| Crystal | Space group | Case | Theory | Remark | Result |
|---|---|---|---|---|---|
| AgAu3Cr2Pt2 | Fmmm | - | HSE06 | - | longitudinal wave speed cL in a polycrystal 3.701 km s⁻¹; polycrystalline transverse sound velocity 1.705 km s⁻¹; θD^el 225.4 K |
| Co3FeNi4 | Cm | - | PET-OMat-S (machine-learned potential) | without LO-TO splitting | highest-frequency Γ mode without LO–TO splitting 288 cm-1 |
| nickeline (NiAs) | P63/mmc | - | PET-OMat-S (machine-learned potential) | without LO-TO splitting | highest-frequency Γ mode without LO–TO splitting 272 cm-1 |
| HfSe6Zr2 | P-31m | P-31m ordering, 33% unlike pairs | HSE06+D3 | - | ρ 5.968 g cm⁻³; mean nearest-neighbor separation 2.673 Å; lattice parameter a 6.514 Å; length of lattice vector c 12.64 Å |
| Pt6SbZn | P4/mmm | - | LDA (VWN) | - | theoretical energy band gap 0.00 eV |
| CrMnIrNi | Pmmm | - | PET-OMat-S (machine-learned potential) | not the ground state | Hill-averaged shear modulus GH 119.4 GPa; Young's modulus E in the Hill approximation 248.7 GPa; Voigt-Reuss-Hill Poisson ratio ν_VRH 0.041; longitudinal wave speed cL in a polycrystal 4.556 km s⁻¹; polycrystalline transverse sound velocity 3.152 km s⁻¹; θD^el 441.5 K |
| Ta3Cr5 | Cmmm | +3% uniaxial strain along [010] | revTPSS | - | density of states N(E) averaged over approximately EF ± 0.2 eV 0.697 states/eV per atom |
| Cu5NiPd3 | Imm2 | - | SevenNet-0 (machine-learned potential) | - | formation energy per atom -0.07 eV atom⁻¹ |
| Mg2CdZnS4 | P3m1 | P3m1 order with 10% unlike pairs | r2SCANh | doubtful: it includes the strain energy of another functional's geometry | total energy with respect to the P3m1 configuration with 20% unlike-atom pairs -0.149 meV per atom |
| AlFe5Ga2 | I4/mmm | ferromagnetic | LDA | - | theoretical energy band gap 0.00 eV |
| F6InV | Fm-3m | with the lattice vectors of LuVF6 | v2-sregTM | - | theoretical energy band gap 0.00 eV |
| Al8Fe9In4 | P1 | under biaxial strain of +2.25% in the (100) plane, other dimensions fixed | PBEsol | - | theoretical energy band gap 0.00 eV |
| Bi4Ti3O12 | I4/mmm | at 2.5 GPa | r2SCAN0 | - | theoretical direct band gap 4.937 eV |
| Y4CoCuS2 | Amm2 | +3% biaxial strain in the (001) plane, other dimensions held | WC | - | theoretical energy band gap 0.00 eV |
| NiAgPd3Al | P-6m2 | - | LDA+SOC | - | theoretical energy band gap 0.00 eV |
| NbSe8Zr3 | P-6m2 | - | rev-vdW-DF2 | - | formation energy per atom -1.12 eV atom⁻¹ |